Calculated properties

1. tetragonal RbSrBrCl₂ in P4/mbm, tetragonal: r²SCAN+rVV10 m_h (∥ ab) 2.7 m_0, hole effective mass along [001] 16 m_0